DFT results

According to r²SCAN, orthorhombic SbOF3 (P212121) (at 300 K) has a frequency below which heat is carried (50%) of 43 cm-1 and a frequency below which heat is carried (90%) of 201 cm-1.
According to r²SCAN, tetragonal AlYO2S (P4mm) (at 300 K) has a frequency below which heat is carried (50%) of 93 cm-1 and a frequency below which heat is carried (90%) of 307 cm-1.
According to r²SCAN, tetragonal ZnCdS2 (P-4m2) (at 600 K) has a frequency below which heat is carried (50%) of 41 cm-1 and a frequency below which heat is carried (90%) of 86 cm-1.
According to r²SCAN, monoclinic Cu2AsO4Cl (P21/m) (at 300 K) has a frequency below which heat is carried (50%) of 53 cm-1 and a frequency below which heat is carried (90%) of 177 cm-1.
According to r²SCAN, monoclinic PuNpNa2N4 (P2/m) (at 600 K) has a frequency below which heat is carried (50%) of 70 cm-1 and a frequency below which heat is carried (90%) of 200 cm-1.
At the r²SCAN level, orthorhombic WNbBa2N5 (Cmc21) (at 300 K) shows a frequency below which heat is carried (50%) of 54 cm-1 and a frequency below which heat is carried (90%) of 149 cm-1.
According to r2SCAN+rVV10, Sr2Bi2O2Te3 (C2/m) (at 300 K) has a frequency below which heat is carried (50%) of 36 cm-1 and a frequency below which heat is carried (90%) of 120 cm-1.
At the r²SCAN level, orthorhombic GaMnSe3 (Pnma) (at 300 K) shows a frequency below which heat is carried (50%) of 34 cm-1 and a frequency below which heat is carried (90%) of 91 cm-1.
At the r²SCAN level, triclinic AgSiF6 (P-1) (at 300 K) shows a frequency below which heat is carried (50%) of 51 cm-1 and a frequency below which heat is carried (90%) of 248 cm-1.
According to r²SCAN, tetragonal HgCuAgGeS4 (I-4) (at 300 K) has a frequency below which heat is carried (50%) of 23 cm-1 and a frequency below which heat is carried (90%) of 97 cm-1.
At the r²SCAN level, MnIn4SnS8 (R3m) (at 600 K) shows a frequency below which heat is carried (50%) of 32 cm-1 and a frequency below which heat is carried (90%) of 98 cm-1.
According to r2SCAN+rVV10, monoclinic ZrHf2S6 (C2/m) (at 300 K) has a frequency below which heat is carried (50%) of 33 cm-1 and a frequency below which heat is carried (90%) of 117 cm-1.
According to r²SCAN, rhombohedral CsTe2O6 (R-3m) (at 300 K) has a frequency below which heat is carried (50%) of 72 cm-1 and a frequency below which heat is carried (90%) of 276 cm-1.
According to r²SCAN, tetragonal Ni4TiZr2Sb4 (I-42m) (at 600 K) has a frequency below which heat is carried (50%) of 55 cm-1 and a frequency below which heat is carried (90%) of 145 cm-1.
At the r2SCAN+U level, trigonal CrMgAgF6 (P-31c) (at 300 K) shows a frequency below which heat is carried (50%) of 57 cm-1 and a frequency below which heat is carried (90%) of 257 cm-1.
According to r²SCAN, tetragonal SnMgAg2S4 (P-42m) (at 300 K) has a frequency below which heat is carried (50%) of 42 cm-1 and a frequency below which heat is carried (90%) of 94 cm-1.